{"compound": "InGaTe2", "space_group": "P-6m2", "method": "MACE-MPA-0+D3(BJ) (machine-learned potential)", "cell volume per atom [Å³/atom]": 32}
{"compound": "VTaN2", "space_group": "P3", "system": "neutral vanadium vacancy (site 3 of 3), 36-atom cell, from the pure elements", "method": "DFT (LDA)", "remark": "doubtful: it includes the strain energy of another functional's geometry", "defect formation energy [eV]": 4.4}
{"compound": "ordered Hf0.5Ti0.5SSe", "space_group": "P2/m", "system": "isolated sheet, 1 layer", "method": "rVV10", "cleavage energy Ecl [J m-2]": 0.4}
{"compound": "PdPtFe2", "space_group": "Pmmm", "system": "(110)-oriented surface, 4.3 Å film", "method": "DFT (LDA)", "WF [eV]": 5.3}
{"compound": "Bi2SnMg", "space_group": "R3m", "method": "SevenNet-l3i5 (machine-learned potential)", "elastic stiffness coefficient c44 [GPa]": 4.43}
{"compound": "Ga2NAs", "space_group": "P3m1", "system": "neutral As interstitial, 32-atom cell", "method": "DFT-r2SCAN", "calculated E_gap (HOMO-LUMO) [eV]": 0.000}
{"compound": "hexagonal-diamond germanium", "space_group": "P63/mmc", "system": "neutral O interstitial defect, 36-atom cell", "method": "GFN1-xTB (tight binding)", "calculated E_gap (HOMO-LUMO) [eV]": 0.000}
{"compound": "NiFe5", "space_group": "Cmmm", "system": "(010)-oriented surface, 3.9 Å film", "method": "EAM (force field)", "surface formation energy [J m-2]": 1.6}
{"compound": "Cu8Ag4NiCo3", "space_group": "P3m1", "method": "PET-OMat-S (machine-learned potential)", "Hill-averaged shear modulus GH [GPa]": 46.07, "Hill-averaged Young's modulus [GPa]": 123.8, "elastic stiffness coefficient c11 [GPa]": 207.7, "elastic stiffness coefficient c12 [GPa]": 117.5, "elastic stiffness coefficient c13 [GPa]": 81.79, "elastic stiffness coefficient c33 [GPa]": 213.1}
{"compound": "Heusler Ru2AlTi", "method": "DFT-PBEsol", "cell volume per atom [Å³/atom]": 14}
{"compound": "ordered Sn0.5Si0.5O2", "space_group": "Cmmm", "system": "neutral Sn vacancy, 24-atom cell, from the pure elements", "method": "DFT-PBEsol", "remark": "doubtful", "defect formation energy [eV]": 9.2}
{"compound": "Ag3Br2I", "space_group": "I4/mmm", "method": "PET-MAD-S 1.6 (machine-learned potential)", "lowest zone-center optical phonon frequency (negative if imaginary) [cm-1]": 12.30}
{"compound": "L12 AuAg3", "space_group": "Pm-3m", "system": "(111)-oriented surface, 4.7 Å film", "method": "DFT-PBE", "remark": "doubtful", "electronic DOS in a window of about ±0.2 eV centered on the Fermi energy [states/eV per atom]": 0.272}
{"compound": "h-zirconium ruthenium phosphide", "method": "DFT-PBE", "electronic DOS in a window of about ±0.4 eV centered on the Fermi energy [states/eV per atom]": 0.534}
{"compound": "ordered Ge0.5Si0.5O2", "space_group": "P21", "system": "(001)-oriented surface, 7.1 Å film", "method": "DFT-PBE", "mean NN distance [Å]": 1.634, "film thickness (nucleus to nucleus) [Å]": 6.772, "minimum nearest-neighbour distance [Å]": 1.625}
{"compound": "VCoCu", "space_group": "Imm2", "system": "(010) surface, 3.5 Å film", "method": "r2SCAN+rVV10", "WF [eV]": 4.5}